DFT results

Compound; Space group; Case; Functional; Result; measured
Zr2HfNbSe8; C2/m; +2% biaxial strain parallel to (100); r2SCAN+rVV10; "unit-cell parameter a 12.51 Å; lattice constant b 7.549 Å; c lattice constant 9.084 Å; mass per unit volume 5.961 g/cc; average nearest-neighbor distance 2.645 Å; d_min(Nb–first shell) 2.623 Å"; -
LuAlO3; Imma; -; HSE; "unit-cell parameter a 5.172 Å; lattice constant b 7.419 Å; c lattice constant 5.190 Å; mass per unit volume 8.335 g/cc; average nearest-neighbor distance 1.947 Å"; LuAlO3 (perovskite, Pnma): density = 8.34 g/cm³ (single crystal)
YLu3Sb2Te2; Cm; -; r²SCAN; "unit-cell parameter a 14.30 Å; lattice constant b 4.307 Å; c lattice constant 7.454 Å; mass per unit volume 8.173 g/cc; average nearest-neighbor distance 3.009 Å; interaxial angle β in the conventional cell 99.98 deg"; -
VFe4AlSi2; R-3m; -; r²SCAN; "unit-cell parameter a 3.920 Å; c lattice constant 19.24 Å; mass per unit volume 6.955 g/cc; average nearest-neighbor distance 2.386 Å"; -
TaSnSe2; P-6m2; uniaxial strain ∥ [1-100]: -2.25%; r²SCAN; "unit-cell parameter a 3.386 Å; c lattice constant 9.259 Å; mass per unit volume 8.144 g/cc; average nearest-neighbor distance 2.667 Å; d_min(Ta–first shell) 2.569 Å; maximum distance from Ta to its first-shell neighbors 2.589 Å"; -
HfSiC2; Pmc21; -; HSE; "unit-cell parameter a 3.339 Å; lattice constant b 6.163 Å; c lattice constant 4.890 Å; mass per unit volume 7.611 g/cc; average nearest-neighbor distance 1.942 Å; d_min(C–first shell) 1.847 Å"; -
ordered In0.8Ga0.2As0.2Sb0.8; Imm2; at p = 4.5 GPa; r²SCAN; "unit-cell parameter a 4.399 Å; lattice constant b 4.397 Å; c lattice constant 31.09 Å; mass per unit volume 6.024 g/cc; average nearest-neighbor distance 2.668 Å; d_min(In–first shell) 2.618 Å"; -
MnRh2Al3; P4/mmm; +0.75% biaxial strain in the (001) plane; r²SCAN; "unit-cell parameter a 2.946 Å; c lattice constant 9.297 Å; mass per unit volume 7.032 g/cc; average nearest-neighbor distance 2.587 Å; d_min(Mn–first shell) 2.635 Å; maximum distance from Mn to its first-shell neighbors 2.635 Å"; -
ZnGa4P4S; R3m; -; HSE; "unit-cell parameter a 3.860 Å; c lattice constant 47.36 Å; mass per unit volume 4.079 g/cc; average nearest-neighbor distance 2.345 Å"; -
V3S5Se; P3m1; -; r2SCAN+D3(BJ); "unit-cell parameter a 3.195 Å; c lattice constant 18.08 Å; mass per unit volume 4.073 g/cc; average nearest-neighbor distance 2.366 Å"; -
ordered Mg2Ta0.5Nb0.5N3; Cm; at p = 7.5 GPa; r²SCAN; "unit-cell parameter a 6.325 Å; lattice constant b 10.38 Å; c lattice constant 4.279 Å; mass per unit volume 5.379 g/cc; average nearest-neighbor distance 1.985 Å; d_min(Nb–first shell) 1.901 Å"; -
Ir5RhSi4; C2/m; +2.4% biaxial strain parallel to (001); r²SCAN; "unit-cell parameter a 12.62 Å; lattice constant b 4.083 Å; c lattice constant 6.849 Å; mass per unit volume 13.43 g/cc; average nearest-neighbor distance 2.417 Å; d_min(Ir–first shell) 2.386 Å"; -
Sr2Ge; Fm-3m; -; r²SCAN; "unit-cell parameter a 7.648 Å; mass per unit volume 3.680 g/cc; average nearest-neighbor distance 3.312 Å; d_min(Ge–first shell) 3.312 Å; maximum distance from Ge to its first-shell neighbors 3.312 Å"; -
ordered ZnSn0.5Si0.5As2; I-42m; at p = 1.5 GPa; HSE; "unit-cell parameter a 5.670 Å; c lattice constant 11.42 Å; mass per unit volume 5.222 g/cc; average nearest-neighbor distance 2.413 Å; d_min(Zn–first shell) 2.439 Å; maximum distance from Zn to its first-shell neighbors 2.439 Å"; -
Rb4HCl3; Cmmm; at 8 GPa; r²SCAN; "unit-cell parameter a 8.504 Å; lattice constant b 11.86 Å; c lattice constant 4.141 Å; mass per unit volume 3.572 g/cc; average nearest-neighbor distance 2.881 Å; d_min(H–first shell) 2.781 Å"; -
Ca6PtAg; Amm2; uniaxial strain ∥ [010]: +2.25%; r²SCAN; "unit-cell parameter a 9.500 Å; lattice constant b 4.262 Å; c lattice constant 12.86 Å; mass per unit volume 3.466 g/cc; average nearest-neighbor distance 3.074 Å; d_min(Ag–first shell) 3.141 Å"; -